crystal & symmetry & method & formation energy from the elements [eV per atom] \\
\hline
K2TcF6 & P42/mnm, no. 136 & r²SCAN & -2.83 \\